Calculated properties

rigid-ion Morse (force field) run on monoclinic MgSiO3 in C2/m, (100) face, 20.7 Å thick finished: E_surf = 1.23 J/m2
PBE+D3(BJ) run on W2V2S5Te3 in Cm finished: a-axis length = 25.01 Å, b-axis lattice constant = 3.289 Å, unit cell dimension c = 5.685 Å